Simulation summary

According to transition-state theory on r2SCAN+rVV10 with PBEsol's prefactor, a Ru monomer at a triangular-microfacet B step of Ru(0001) with every third edge atom replaced by In (remark: this method missed its lab check on barriers; the adatom is metastable, as it's lower once it enters or rearranges the surface; the program warned about an electronic state; functionals disagree on its spin; the slab's magnetism may be an artefact; the added element's arrangement is assumed) has an edge-diffusion jump rate per path along the base of the step at 25 °C of 2.5e-08 s⁻¹, an edge-diffusion jump rate per path along the base of the step at 100 °C of 0.00024 s⁻¹, an edge-diffusion jump rate per path along the base of the step at 250 °C of 8.7 s⁻¹ and an edge-diffusion jump rate per path along the base of the step at 400 °C of 2900 s⁻¹.

At the hybrid DFT (HSE06) level, aluminum-site zinc (Zn_Al) in wurtzite AlN (P6_3mc) (most stable geometry for each charge state) (remark: not checked against measurements) shows a CTL (+1/0) referenced to the valence band edge, cell volume changed hydrostatically by -1.5% of 0.119 eV, a CTL (+1/0) referenced to the valence band edge, cell volume changed hydrostatically by +1.5% of 0.138 eV, a thermodynamic transition level ε(+1/0) relative to the valence band maximum under -2% biaxial strain in the (001) plane of 0.354 eV, a (+1/0) charge transition level above the VBM at -1% strain under uniaxial stress along [100], most favorable defect orientation of 0.199 eV and a (+1/0) charge transition level above the VBM at +1% strain under uniaxial stress along [100], most favorable defect orientation of 0.126 eV.

According to HSE06-D3(BJ)//r2SCAN+rVV10, the etch step (*O)3Si(OH) + HF(g) → (*O)3SiF + H2O(g) (HF replacing OH) on a-SiO2 with 4.1 OH/nm² (starting geometry around one Si atom: Si-O bonds of 1.59, 1.61, 1.64 and 1.65 Å, in a cell of 1.45 nm²) (remark: r2SCAN+rVV10 missed its lab check on barriers; a lower path may exist; one patch of a glass that a learned potential made; one site of one small amorphous model; the surface is metastable, as it has a lower form) has a ΔE‡ relative to the adsorbed state of 1.55 eV, a transition-state energy vs. reactants at infinite separation of 0.86 eV and a reverse barrier from the adsorbed products of 1.58 eV.

According to DFT-PBEsol, adsorbed atomic F on the (110) surface of Mo (Im-3m) (unreconstructed, with the step along [1-11], on the vicinal (5 4 -1) surface with terraces 11.5 Å wide, one F per 8.1 Å of step, with F in the terrace's middle, bonded to 2 Mo of the terrace) (remark: converged only to about 0.04 eV) has a change in work function (Φ − Φ_clean) of 0.09 eV.

According to r2SCAN+rVV10, the reaction Mo(CO)6 → Mo(CO)6* (between the inhibitors) at a full inhibitor layer of bis(dimethylamino)dimethylsilane (bound by SiMe2(NMe2)2 → SiC4H12N* + C2H6N*; 1.3 per nm²) on bare W(110) (1.48 nm² cell) (remark: not checked against measurements; the inhibitors move aside, over an unknown barrier; the top may be a constrained point on the way into the layer) has an E_TS − E(separated reactants) of -0.27 eV and a ΔE‡ (from the adsorbed state) of 0.19 eV.

According to harmonic transition-state theory on r2SCAN+rVV10//rev-vdW-DF2, H atom transfer from adsorbed COH to the Si-terminated CoSi2(111) surface, leaving CO* (remark: the same calculation in rev-vdW-DF2 missed its lab check on barriers) has a decadic logarithm of the forward rate coefficient in s⁻¹ at 200 °C of 8.1, a decadic logarithm of the forward rate coefficient in s⁻¹ at 300 °C of 8.9, a decadic logarithm of the forward rate coefficient in s⁻¹ at 400 °C of 9.5 and a log10 of the backward rate constant in site⁻¹ s⁻¹ at 300 °C and unit coverages of -5.8.

According to DFT (r2SCAN), a threefold-coordinated Ge site (two Ge neighbors, one O neighbor) with F added to its dangling bond near the HfO2/Ge(001) boundary (0.3 Å above the lower Ge(001)/HfO2 interface, in the Ge, interface 2) (remark: one site in one model; the site was built around H, so may be tight; a lower structure may be missing; not checked against measurements) has a F binding energy at fixed charge state q = 0 (free-atom reference, positive = bound) of 4.52 eV, a binding energy relative to an isolated F atom with the Fermi level at the Ge valence band maximum (positive = bound) of 4.37 eV, a BE relative to gas-phase atomic F (E_F = (E_C + E_V)/2 of Ge, positive = favorable binding) of 4.24 eV and a binding energy referenced to a single F atom in vacuum (n-type limit with E_F at the Ge CBM, positive for exothermic binding) of 4.11 eV.

At the DFT (r2SCAN) level, an O atom (bonded to 2 In and 2 Zn; 3.18 Å from the defect) at interstitial H (charge -1; as H on metal; nearest metals Zn at 1.7 Å, Zn at 1.8 Å, Ga at 2.2 Å, Zn at 2.9 Å and Zn at 3.1 Å) in amorphous In-Ga-Zn oxide (In:Ga:Zn = 1:1:2) (remark: not checked against measurements; a learned potential made the glass; usually not the lowest form at this charge; includes a lasting rearrangement of the glass; without the cell's charged background, about 0.2 eV higher per unit of positive charge; with the core hole its sign may differ) shows an initial-state oxygen 1s core-electron binding energy minus its mean value in the film without defects of -0.04 eV and an initial-state chemical shift of the O 1s XPS binding energy from the same atom's defect-free value of 0.14 eV.